Computed values

aqueous [PtCl4]²⁻ (square planar, singlet) was studied in ωB97M-V/SMD//B3LYP-D4 with no outer waters, where its Pt–Cl Wiberg bond index equals 0.45.

A Cl atom (bonded to 3 Ru of the surface) of adsorbed atomic Cl on Ru(0001) slab with an ordered (2×2) overlayer of O adatoms in threefold hcp positions (¼ monolayer) (adsorption density 0.99 nm⁻²) was studied in r²SCAN on r²SCAN+rVV10 geometries, where its atoms-in-molecules (AIM) charge on Cl in the ground state equals -0.41 e, its final-state partial charge on Cl from Bader analysis, including the charge of the core hole equals 0.01 e and its Bader electron gain ΔN of the adsorbate in response to core ionization (overestimates the transferred charge) equals 0.58.

Within DFT-LDA, Gd-doped polar orthorhombic ZrO2 (Pca2₁) with Gd on 6.25% of cation sites and charge-compensating vacancies on 1.56% of O sites (stress-free, Zr30Gd2O63 SQS supercell, one configuration) (remark: not checked against measurements) is found to have a mean optical dielectric constant of 5.41.

An In atom (neighbours O at 2.07, 2.08, 2.13, 2.15 and 2.15 Å; nearest metal Ga at 2.93 Å; 3.0 Å from the defect) at an O vacancy (charge +2; the missing O was bonded to 2 In and 2 Ga; nearest metals Ga at 2.0 Å, In at 2.4 Å, In at 3.0 Å, Ga at 3.1 Å and In at 3.3 Å) in amorphous InGaO_x (In/Ga = 1/5) was studied in HSE06 on r²SCAN geometries (remark: such values missed their lab check, which had only other elements; a learned potential made the glass; includes a lasting rearrangement of the glass), where its nuclear quadrupole interaction constant C_Q(¹¹⁵In) equals 388 MHz and its η (EFG) equals 0.18.